Compound	System	Theory	Remark	Result
H-covered Ge(111)	reaction GaCl3(g) + H* → GaCl2* + HCl(g) (exchange with a surface group; the two bonds swap partners) at a surface Ge atom, 1.25 nm² surface cell	HSE06-D3(BJ)//r2SCAN+rVV10	not checked against measurements	adsorption energy of the reactant before it reacts (negative values mean binding) -0.84 eV; reaction energy from separated reactants to separated products -0.17 eV; E(adsorbed products) − E(separated reactants), before desorption -0.55 eV; desorption energy of the gaseous product 0.38 eV
α-cristobalite SiO2(101) with 2.4 OSiMe3 and 2.4 OH per nm²	reaction O-H* + InMe3 → O-InMe2* + CH4 (first ligand exchange), 1.63 nm² cell	rev-vdW-DF2//r2SCAN+rVV10	not checked against measurements	ΔE_ads of the pre-reaction complex (negative when bound) -0.53 eV; reaction energy from separated reactants to separated products -1.06 eV; energy of the separated products relative to the separated reactants for the best site identified -1.45 eV; energy of reaction with all products still adsorbed, relative to the isolated reactants -1.27 eV; desorption energy of the gas-phase product 0.21 eV